alpha-gallium mononitride, Li substituting for Ga next to Mg substituting for Ga, net spin 2 μB at charge -1 and 1 μB at charge -2 by HISS + one-dimensional multiphonon theory with HSE06 coupling (remark: the pair isn't bound at some charges; from an extrapolated curve; near or past the s-wave limit, so it only shows fast capture; such values missed their lab check badly, and real capture can be far faster) => σp(T = 300 K) for direct multiphonon capture of a hole at a defect of charge -2 6.3e-14 cm²
hafnium zirconate (HfZrO4) [Pc, No. 7], Rh substituting for Hf, net spin 1 μB at charge -2 and 0 μB at charge -3, in a metastable form at charge -3 by r²SCAN + one-dimensional multiphonon theory with HSE06 coupling (remark: a lower electronic state was found; such values missed their lab check badly, and real capture can be far faster) => direct multiphonon electron capture cross-section at 300 K, charge state -2 1.2e-18 cm²
monoclinic hafnium dioxide, In substituting for Hf next to Lu substituting for Hf, net spin 1 μB at charge -1 and 0 μB at charge -2, in a metastable form at charge -1 by DD-r²SCAN + one-dimensional multiphonon theory with HSE06 coupling (remark: one charge is never the lowest (negative U); the pair isn't bound at some charges; the host also self-traps holes; from an extrapolated curve; near or past the s-wave limit, so it only shows fast capture; such values missed their lab check badly, and real capture can be far faster) => σp(T = 300 K) for direct multiphonon capture of a hole at a defect of charge -2 6e-12 cm²
β-trisilicon tetranitride, C substituting for Si next to the N vacancy, on the N site with 3 Si neighbours at a mean 1.74 Å, net spin 0 μB at charge -1 and 1 μB at charge -2, in a metastable form at charge -2 by DD-r²SCAN + one-dimensional multiphonon theory with HSE06 coupling (remark: such values missed their lab check badly, and real capture can be far faster) => direct multiphonon electron capture cross-section at 300 K, charge state -1 6.2e-18 cm²
alpha-aluminium oxide [R-3c, No. 167], vanadium substituting for Al, net spin 0 μB at charge +2 and 1 μB at charge +1 by r²SCAN + one-dimensional multiphonon theory with HSE06 coupling (remark: such values missed their lab check badly, and real capture can be far faster) => σp(T = 300 K) for direct multiphonon capture of a hole at a defect of charge +1 3e-19 cm²
4H-carborundum, Ga substituting for Si next to the Si vacancy, on the hexagonal site of Si and the hexagonal site of Si, net spin 1 μB at charge 0 and 2 μB at charge -1, in a metastable form at charge -1 by HISS + one-dimensional multiphonon theory with HSE06 coupling (remark: the same atoms are lower as another defect; may be a broken-symmetry spin state; the spin is unsure; the pair isn't bound at some charges; other routes probably dominate; such values missed their lab check badly, and real capture can be far faster) => σp(T = 300 K) for direct multiphonon capture of a hole at a defect of charge -1 5.4e-15 cm²
wurtzite AlN [P63mc], interstitial O, net spin 1 μB at charge -1 and 0 μB at charge -2, in a metastable form at charge -1 by r²SCAN + one-dimensional multiphonon theory with HSE06 coupling (remark: one charge is never the lowest (negative U); from an extrapolated curve; other routes probably dominate; such values missed their lab check badly, and real capture can be far faster) => σp(T = 300 K) for direct multiphonon capture of a hole at a defect of charge -2 1.4e-19 cm²
diamond-cubic Ge [Fd-3m], Al on Ge's site next to Ga on Ge's site, net spin 1 μB at charge -1 and 0 μB at charge -2 by DD-r²SCAN + one-dimensional multiphonon theory with HSE06 coupling (remark: the pair isn't bound at some charges; from an extrapolated curve; other routes probably dominate; such values missed their lab check badly, and real capture can be far faster) => σp(T = 300 K) for direct multiphonon capture of a hole at a defect of charge -2 3.4e-16 cm²
rutile titanium(IV) oxide [P4_2/mnm, No. 136], Cu substituting for Ti, net spin 1 μB at charge -2 and 0 μB at charge -3 by DD-r²SCAN + one-dimensional multiphonon theory with HSE06 coupling (remark: a lower electronic state was found; depends on the cell's size; other routes probably dominate; such values missed their lab check badly, and real capture can be far faster) => direct multiphonon electron capture cross-section at 300 K, charge state -2 3.8e-17 cm²
monoclinic indium gallium zinc oxide (InGaZnO4) [P2/m, No. 10], N substituting for O next to a Zn-on-Ga antisite, with its cations ordered, on the O site with 2 Ga + 2 Zn neighbours at a mean 1.99 Å, net spin 2 μB at charge 0 and 1 μB at charge -1, in a metastable form at charge -1 by HISS + one-dimensional multiphonon theory with HSE06 coupling (remark: one charge is never the lowest (negative U); the pair isn't bound at some charges; other routes probably dominate; such values missed their lab check badly, and real capture can be far faster) => σp(T = 300 K) for direct multiphonon capture of a hole at a defect of charge -1 8e-16 cm²
elemental silicon-I, Ge at a substitutional site next to interstitial Si, net spin 1 μB at charge +1 and 0 μB at charge 0, in a metastable form at charge +1 by HSE06 + one-dimensional multiphonon theory (remark: it has rearranged away from the named sites; one charge is never the lowest (negative U); from an extrapolated curve; such values missed their lab check badly, and real capture can be far faster) => σp(T = 300 K) for direct multiphonon capture of a hole at a defect of charge 0 4.1e-14 cm², σp(T = 150 K) for direct multiphonon capture of a hole at a defect of charge 0 6.5e-14 cm², σp(T = 450 K) for direct multiphonon capture of a hole at a defect of charge 0 3e-14 cm², hole capture coefficient Cp at 300 K by direct multiphonon capture, initial charge state 0 6.4e-07 cm³/s, activation energy of the hole capture cross section near 300 K for charge state 0 -0.02 eV
bixbyite indium sesquioxide, indium–oxygen divacancy, on the In site with 6 O neighbours at a mean 2.19 Å, net spin 1 μB at charge +2 and 0 μB at charge +1 by HISS + one-dimensional multiphonon theory with HSE06 coupling (remark: one charge is never the lowest (negative U); the host also self-traps holes; the repulsion is overstated; such values missed their lab check badly, and real capture can be far faster) => σp(T = 300 K) for direct multiphonon capture of a hole at a defect of charge +1 1.9e-21 cm²